Simulation summary

monoclinic Rb2CaZn2Se4 (C2/m) | HSE06 hybrid DFT | mean electron effective mass 0.23 m_e